formula & method & remark & result \\
\hline
free-standing monolayer 1T-PtSe2 with one Pt vacancy and one adsorbed Ir atom & HSE06+rVV10 on r2SCAN+rVV10 geometries & the same calculation in r2SCAN+rVV10 missed its lab check; the highest hop lies on one face, not in the crossing & transition-state energy relative to the isolated atom, for passage through the sheet -5.63 eV; relative energy of the pass-through transition state (zero: adatom on pristine sheet) -2.24 eV \\
single Na atom on freestanding 1H-MoS2 monolayer with two adjacent S column vacancies (four S atoms missing) & rev-vdW-DF2 on r2SCAN+rVV10 geometries & the same calculation in r2SCAN+rVV10 missed its lab check & transition-state energy relative to the isolated atom, for passage through the sheet 1.55 eV; relative energy of the pass-through transition state (zero: adatom on pristine sheet) 2.74 eV \\
In single atom + V_Se(top) + V_Se(bottom), nearest pair, in free-standing 1T-HfSe2 monolayer & r2SCAN+rVV10 & this method missed its lab check; may not be converged; the empty opening is metastable & transition-state energy relative to the isolated atom, for passage through the sheet -1.57 eV; energy of the penetration transition state referenced to bulk In 1.07 eV; relative energy of the pass-through transition state (zero: adatom on pristine sheet) 0.60 eV \\
one Hf atom on free-standing graphene with a four-atom hole (one C and its three neighbours) whose 6 rim atoms each carry one H & r2SCAN+rVV10 & this method missed its lab check & transition-state energy relative to the isolated atom, for passage through the sheet -3.24 eV; energy of the penetration transition state referenced to bulk Hf 3.45 eV; relative energy of the pass-through transition state (zero: adatom on pristine sheet) -1.60 eV \\
one Zr atom on free-standing monolayer 1T-HfS2 with two S vacancies, one in each face and as close as they can be & rev-vdW-DF2 on r2SCAN+rVV10 geometries & the same calculation in r2SCAN+rVV10 missed its lab check; includes a lasting relaxation of the sheet & transition-state energy relative to the isolated atom, for passage through the sheet -4.25 eV; relative energy of the pass-through transition state (zero: adatom on pristine sheet) 1.15 eV \\
one Na atom on free-standing pristine monolayer 1T-HfS2 & RPBE on r2SCAN+rVV10 geometries & the same calculation in r2SCAN+rVV10 missed its lab check; may not be converged & transition-state energy relative to the isolated atom, for passage through the sheet 2.76 eV \\
one Se atom on free-standing pristine monolayer h-BN & rev-vdW-DF2 on r2SCAN+rVV10 geometries & r2SCAN+rVV10 missed the one such barrier measured; bonds of the sheet break open; partly strain, at r2SCAN+rVV10's lattice constant & energy of the penetration transition state with respect to the isolated atom 6.74 eV \\
single Re atom on freestanding 1H-MoS2 monolayer with two adjacent S vacancies in the top S layer & HSE06+rVV10 on r2SCAN+rVV10 geometries & the same calculation in r2SCAN+rVV10 missed its lab check; a second code binds it more weakly & transition-state energy relative to the isolated atom, for passage through the sheet -1.48 eV \\
one W adatom on freestanding monolayer h-BN with a ring vacancy of six atoms whose 6 edge atoms each bear one H & HSE06+rVV10 on r2SCAN+rVV10 geometries & the same calculation in r2SCAN+rVV10 missed its lab check; the top is a crossing of two electronic states & transition-state energy relative to the isolated atom, for passage through the sheet -0.13 eV; relative energy of the pass-through transition state (zero: adatom on pristine sheet) 0.19 eV \\
one Pt atom on free-standing monolayer 1T-HfSe2 with two Se vacancies, one in each face and as close as they can be & rev-vdW-DF2 on r2SCAN+rVV10 geometries & the same calculation in r2SCAN+rVV10 missed its lab check; may not be converged; the empty opening is metastable & transition-state energy relative to the isolated atom, for passage through the sheet -6.58 eV; relative energy of the pass-through transition state (zero: adatom on pristine sheet) -1.88 eV \\
one Hf atom on free-standing monolayer 1H-MoS2 with Nb in place of one Mo & r2SCAN+rVV10 & this method missed its lab check & transition-state energy relative to the isolated atom, for passage through the sheet -1.68 eV; energy of the penetration transition state referenced to bulk Hf 5.01 eV; relative energy of the pass-through transition state (zero: adatom on pristine sheet) 1.12 eV \\
one Au atom adsorbed on a freestanding 1H-MoS2 monolayer bearing one upper-surface V_S, at 6% biaxial tension & HSE06+rVV10 on r2SCAN+rVV10 geometries & the same calculation in r2SCAN+rVV10 missed its lab check; the highest hop lies on one face, not in the crossing & transition-state energy relative to the isolated atom, for passage through the sheet -1.25 eV; relative energy of the pass-through transition state (zero: adatom on pristine sheet) -0.15 eV \\
one Pb atom on free-standing pristine monolayer GaSe & r2SCAN+rVV10 & this method missed its lab check; the top is a crossing of two electronic states & transition-state energy relative to the isolated atom, for passage through the sheet 0.98 eV; energy of the penetration transition state referenced to bulk Pb 4.08 eV \\
one Zr atom on defect-free freestanding single-layer 1H-MoTe2 & rev-vdW-DF2 on r2SCAN+rVV10 geometries & the same calculation in r2SCAN+rVV10 missed its lab check; the top is a crossing of two electronic states & transition-state energy relative to the isolated atom, for passage through the sheet -2.12 eV \\
one Ru atom on free-standing monolayer 1T-PtSe2 with one Se vacancy in the upper face & RPBE on r2SCAN+rVV10 geometries & the same calculation in r2SCAN+rVV10 missed its lab check; the top is a crossing of two electronic states & transition-state energy relative to the isolated atom, for passage through the sheet -1.75 eV; relative energy of the pass-through transition state (zero: adatom on pristine sheet) 0.84 eV \\
one W atom on free-standing monolayer 1T-PtSe2 with one Se vacancy in the upper face & r2SCAN+rVV10 & this method missed its lab check; may not be converged & transition-state energy relative to the isolated atom, for passage through the sheet -2.55 eV; energy of the penetration transition state referenced to bulk W 5.80 eV \\